Calculated properties

Compound & Case & Functional & Remark & Result \\
\hline
a Si vacancy near the interface of nitrided SiO2 on the polar faces of 4H-SiC & 3.2 Å into the 4H-SiC from interface 1, the Si face, (0001), of 4H-SiC against nitrided SiO2, at a site bonded to 4 C & HISS & one site in one model; a metastable level in HSE06; the defect moves or rebonds away from this site; a broken-symmetry spin state; the same calculation in HSE06 missed its lab check & thermodynamic charge-state transition energy (0/-1) measured from the valence band top of 4H-SiC 2.20 eV \\
C_i near the Al2O3/4H-SiC(0001) interface & 3.1 Å into the amorphous Al2O3 from interface 1, the Si face, (0001), of 4H-SiC against Al2O3, bonded to 1 Al + 2 O at charge +2, bonded to 4 Al at charge -4 & HSE06 hybrid DFT & one site in one model; a metastable level; this method missed its lab check & thermodynamic charge-state transition energy (0/-1) measured from the valence band top of 4H-SiC 1.85 eV; thermodynamic charge-transition level ε(0/-1) below the conduction-band minimum of 4H-SiC 1.28 eV; ε(0/-1) − E_VBM, a-Al2O3 3.75 eV; (0/-1) charge transition level below the CBM of amorphous Al2O3 1.69 eV \\